Computed values

a mean-field microkinetic model on r2SCAN+rVV10//rev-vdW-DF2 (worse than guessing on published processes) run on CpPtMe3/O₂ thermal ALD of Pt on Pt(111), doses: 10 Pa for 2 s then 100 Pa for 10 s, with 5 s purges (remark: this model missed its lab check; the precursor already loosens a ligand as it lands; the model has no sink for the precursor's carbon, so any that stays limits growth; no growth of Pt, with solid C favoured; that may be false, as this functional puts deposition too far uphill) finished: net Pt growth per cycle (100 °C) = 0.0069 atoms/nm², net Pt growth per cycle (200 °C) = 0.013 atoms/nm²